DFT results

La/F co-substituted anatase TiO2 with 1 La on the Ti sublattice and 1 F on the O sublattice per 16 f.u., lowest arrangement found, stress-free, space group Pm, the ideal anatase cell's axes a ≤ b
functional: PBEsol on r2SCAN+rVV10 geometries
remark: not checked against measurements
mean Born effective charge of O along a: -3.19 e
mean Born effective charge of O along b: -3.01 e
mean Born effective charge of O along c: -2.79 e
mean Born effective charge of F along a: -0.90 e
mean Born effective charge of F along b: -3.54 e
mean Born effective charge of F along c: -0.89 e

HfO2 on GaAs(001) with Ga termination, O atom (bonded to 4 Hf at 2.07 to 2.27 Å; 6.0 Å into the amorphous HfO2 from the interface) in a stack
functional: r2SCAN ΔSCF on HSE06 geometries
remark: atoms' shifts narrowly missed their lab check; one small model of the interface
core-level O 1s binding-energy shift (relative to the mean line inside the amorphous HfO2): 0.55 eV

gas-phase reaction AgCl(SMe2) → AgCl + Me2S
functional: ωB97M-V//PBE0-D3(BJ)
remark: not checked against measurements
bond dissociation enthalpy at 298 K: 119.8 kJ/mol
Gibbs energy of reaction at 298 K and 1 bar: 78 kJ/mol
Gibbs energy of reaction at 500 K and 1 bar: 48 kJ/mol
Gibbs energy of reaction at 700 K and 1 bar: 19 kJ/mol

bare Mo(110), (diisopropylamino)silane adsorbed on a full inhibitor layer of butanethiol (bound by BuSH → C4H9S* + ½ H2; 5.9 per nm²), 1.54 nm² cell
functional: r2SCAN+rVV10
shortest distance from the molecule's Si to an inhibitor's H: 2.94 Å
height of the precursor's Si above the undisturbed layer's top heavy atom: 3.1 Å
net Bader charge of the adsorbed molecule: 0.01 e

elementary step CH3N* + * → CH2N* + H* on Ru(10-15)
functional: harmonic transition-state theory on optB88-vdW//rev-vdW-DF2
remark: the same calculation in rev-vdW-DF2 missed its lab check on barriers
log10 of the forward rate constant in s⁻¹ (200 °C): 6.8
log10 of the forward rate constant in s⁻¹ (300 °C): 7.8
log10 of the forward rate constant in s⁻¹ (400 °C): 8.5
log10 of the backward rate constant in s⁻¹ (300 °C, per site at unit coverages): 5.4

amorphous indium gallium zinc oxide with an atomic ratio of In:Ga:Zn = 1:2:1, O atom (bonded to 2 In and 1 Zn; 3.61 Å from the defect) at interstitial H (charge -1; as H on metal; nearest metals In at 1.8 Å, Ga at 2.2 Å, Ga at 2.7 Å, Zn at 3.1 Å and In at 3.1 Å)
functional: r2SCAN meta-GGA
remark: not checked against measurements; a learned potential made the glass; usually not the lowest form at this charge; without the cell's charged background, about 0.2 eV higher per unit of positive charge; with the core hole its sign may differ
initial-state O 1s binding-energy shift (relative to its element's mean in the defect-free film): -0.70 eV
initial-state O 1s binding-energy shift (relative to the same atom without the defect): -0.02 eV

hydroxylated monoclinic ZrO2(-111), with 4.5 bridging OH per nm², surface O atom (bonded to H and 2 Zr; 0.3 Å below the surface's top heavy atom; one of 3 alike)
functional: r2SCAN+rVV10
bond length O-H: 0.96 Å
bond length O-Zr: 2.22 Å

HfSi2 [Cmcm, No. 63], V_Hf-V_Si divacancy
functional: PBEsol + transition-state theory with r2SCAN vibrations
remark: the same calculation in r2SCAN missed its lab check on diffusion in compounds; a lower path may exist
log10 of the defect's own diffusion coefficient in cm²/s at 300 °C (along c): -20.3

the gas-phase dissociative electron attachment e⁻ + SF3Cl → SF3 + Cl⁻
functional: ωB97M-V//ωB97X-D3(BJ)
remark: not checked against measurements
thermochemical threshold energy at 0 K: -1.18 eV

Nb4N3 [I4/mmm, No. 139], solute Co atoms, rich limits set by the pure elements or spontaneous vacancies, ignoring other compounds
functional: r2SCAN meta-GGA
remark: not checked against measurements
equilibrium activation energy of diffusion as an interstitial, from its most stable site (Nb-rich): 4.15 eV
equilibrium activation energy of diffusion as an interstitial, from its most stable site (N-rich): 5.78 eV

amorphous ternary oxide containing indium and zinc in a mole ratio of 1 to 3, O atom (bonded to 4 Zn; 3.83 Å from the defect) at interstitial H (charge -1; as H on metal; nearest metals Zn at 1.7 Å, Zn at 1.7 Å, Zn at 2.6 Å, Zn at 2.6 Å and Zn at 2.7 Å)
functional: LAK on r2SCAN geometries
remark: such values missed their lab check; a learned potential made the glass; usually not the lowest form at this charge
quadrupole coupling C_Q of ¹⁷O: -2.32 MHz

one H2 molecule on free-standing monolayer h-BN with a six-atom hole (one ring) whose 6 rim atoms each carry one H, in its physisorption well
functional: HSE06-D3(BJ) on r2SCAN+rVV10 geometries
calculated gap between the filled and empty levels at Γ (in a periodic sheet of 72 atoms): 5.69 eV

GaN, point defect Ti_i, net spin 0 μB at charge +4 and 1 μB at charge +3
functional: DD-r2SCAN
remark: an unsure charge correction; such values missed their lab check
emission width at 0 K (electron capture at charge +4): 0.47 eV

CaNiGe [P4/nmm, No. 129], r2SCAN structure
functional: DFT (PBEsol)
product ρλ of resistivity and mean free path (constant mean free path, along a): 9.37 ×10⁻¹⁶ Ω m²
product ρλ of resistivity and mean free path (constant mean free path, along c): 27.3 ×10⁻¹⁶ Ω m²
product ρλ of resistivity and mean free path (constant mean free path, from the conductivity's mean over directions): 12.0 ×10⁻¹⁶ Ω m²

bare W(110) surface, reaction [C2H3O2]* + MoCl5 → Cl* + [C2H3O2]MoCl4* at a full inhibitor layer of acetic acid (bound by AcOH → C2H3O2* + ½ H2; 7.4 per nm²), 1.48 nm² cell, gas at 10 Pa
functional: transition-state theory on rev-vdW-DF2//r2SCAN+rVV10
remark: not checked against measurements; each molecule is taken to wait as the bound ion; with estimated vibrations
log10 of the reverse rate constant in s⁻¹ (400 °C): -0.8

aqueous conversion of [Al(C3H5O3)(H2O)4]²⁺ (octahedral, singlet, ligand bound by 1 alcohol OH and 1 carboxyl O, protonated at coordinated alcohol O) to [Al(C3H5O3)(H2O)5]²⁺ (octahedral, singlet, ligand bound by 1 carboxyl O, protonated at alcohol O), balanced by liquid water; ligand, in any protonation state: L-lactate
functional: r2SCAN-D4/SMD//B3LYP-D4 with no outer waters
remark: not checked against measurements
standard Gibbs energy change at 25 °C: 15.8 kJ/mol